α-Si3N4 [P31c] by PBEsol -> cell length a 7.771 Å, unit cell dimension c 5.633 Å [experiment: a = 7.8 Å (α, hexagonal)]